TlNaTeF6 (P-31c) by HSE06 => calculated band gap 4.77 eV
MoTa6 (C2/m) by r2SCAN => calculated band gap 0.00 eV